formula	space group	system	method	remark	result
splitting of surface-bound SiHBr3 into surface-bound SiHBr2 and one bromine adatom on the molybdenum/silicon-terminated (110) face of tetragonal MoSi2	-	-	harmonic transition-state theory on RPBE//rev-vdW-DF2	it probably has a faster way to split; the saddle is mainly another motion than the bond's breaking; further bonds break past the saddle	200 °C forward rate constant, log10(k/s⁻¹) 9.6; 300 °C forward rate constant, log10(k/s⁻¹) 10.2; 400 °C forward rate constant, log10(k/s⁻¹) 10.6; log₁₀(k_−1/s⁻¹), reverse step, per site with θ = 1 for each reacting adsorbate, T = 300 °C 6.1; log10 of the fraction of gas-phase collisions with the surface that lead to reaction at 300 °C -0.1
adsorbate-free Cu(111)	-	intact adsorbed tBuNH2, coverage 1.14 per nm²	r²SCAN on r²SCAN+rVV10 geometries	-	WF after adsorption 3.53 eV
NbAl3 (niobium trialuminide)	I4/mmm	Pd incorporated on the Nb sublattice (Pd(Nb)), rich limits set by the pure elements or spontaneous vacancies, ignoring other compounds	optB86b-vdW on r²SCAN geometries	not checked against measurements	dissolution energy of Pd from bulk Pd (Nb-rich) 0.54 eV; dissolution energy of Pd from bulk Pd (Al-rich) -1.14 eV
monoclinic hafnium oxide	-	In-In pair (In(Hf)–In(Hf)), charge -1, spin 1/2, about C1 symmetry, nucleus: O with 2 Hf at 2.01 to 2.04 Å and 1 In at 2.22 Å, 2.74 Å from the atom with the most spin	PBEsol on HSE06 geometries	this charge is never the stable one	a_iso(¹⁷O) -4.59 MHz; anisotropic ¹⁷O hyperfine coupling constant b (A∥ = a + 2b) -13.0 MHz; nuclear quadrupole coupling constant of ¹⁷O 0.74 MHz; ∫(ρ↑ − ρ↓) dV over the atom's Voronoi cell 0.083 electrons